{"compound": "Fm-3m KBr(100) on R3m GeTe(11-20)", "method": "r2SCAN+rVV10 with HSE06 band edges", "valence band discontinuity ΔEv (positive if higher in KBr) [eV]": -2.30, "conduction band discontinuity ΔEc (positive if higher in KBr) [eV]": 2.51}
{"compound": "Fm-3m CsF(110)/R-3m RbErS2(10-14) heterostructure, lattice match 2", "method": "r2SCAN+rVV10 with HSE06 band edges", "remark": "4f levels left out", "valence band discontinuity ΔEv (positive if higher in CsF) [eV]": -3.55, "conduction band discontinuity ΔEc (positive if higher in CsF) [eV]": 0.637}